Mo3VSe6Te2 (space group Cm), W substituting for Mo (next to 6 Se), 1 in 6; r²SCAN+rVV10; density of states within about 0.4 eV of the Fermi level: 0.441 states/eV per atom
Mg6IrZn (space group I4/mmm, No. 139), Pt_Ir, doped with 11.1% platinum; HSE06 hybrid DFT; density of states within about 0.4 eV of the Fermi level: 0.259 states/eV per atom
Ga4N2PAs (space group Cm, No. 8), neutral N_P, calculated in a cell of 32 atoms; DFT-LDA; density of states within about 0.4 eV of the Fermi level: 0.094 states/eV per atom
HfZrCS (space group P-6m2, No. 187); GGA-PBEsol; density of states within about 0.4 eV of the Fermi level: 0.209 states/eV per atom
La2Y3PdPt (space group P-1); vdW-DF-cx; density of states within about 0.4 eV of the Fermi level: 1.128 states/eV per atom
Sc12ZrAl3 (space group P4/mmm, No. 123); rMS-RPBEl; density of states within about 0.4 eV of the Fermi level: 1.271 states/eV per atom
NbCrN (space group P4/nmm); OFR2; density of states within about 0.4 eV of the Fermi level: 0.388 states/eV per atom
SrMg6La5 (space group C2/m), neutral La vacancy (site 2 of 3), 24-atom cell; r2SCAN meta-GGA; density of states within about 0.4 eV of the Fermi level: 1.089 states/eV per atom
V9Zn2Si16 (space group P1, No. 1), near configuration; HSE06 hybrid DFT; density of states within about 0.4 eV of the Fermi level: 0.328 states/eV per atom
HfV8W3 (space group P3m1); HISS; density of states within about 0.4 eV of the Fermi level: 0.377 states/eV per atom
D022 vanadium trialuminide; vdW-DF3-opt2; density of states within about 0.4 eV of the Fermi level: 0.292 states/eV per atom
Zr3ZnIn2 (space group P4/mmm, No. 123); optPBE-vdW; density of states within about 0.4 eV of the Fermi level: 0.724 states/eV per atom
V5Se3S (space group Cm, No. 8); r2SCAN meta-GGA; density of states within about 0.4 eV of the Fermi level: 0.670 states/eV per atom; energy of mixing from V5Se4 and V5S4 in the I4/m structure: 4.752 meV/atom
Ca2Zn4AlGe3 (space group P-4m2, No. 115); vdW-DF-cx; density of states within about 0.4 eV of the Fermi level: 0.194 states/eV per atom
Sr3Mg4Au4 (space group Immm); GGA-PBEsol; density of states within about 0.4 eV of the Fermi level: 0.485 states/eV per atom
Mo2V2S5Te3 (space group P3m1, No. 156); HSE06 hybrid DFT; density of states within about 0.4 eV of the Fermi level: 0.163 states/eV per atom; spin polarisation near the Fermi level: 21.71 %; largest spin moment on one atom: 1.276 μB